We ran r²SCAN on CaFeNiAs2 (I-4m2) and found that its mean Bader charge (Ca) is 1.44 e, its mean Bader charge (Fe) is 0.44 e, its mean Bader charge (Ni) is -0.07 e and its mean Bader charge (As) is -0.91 e.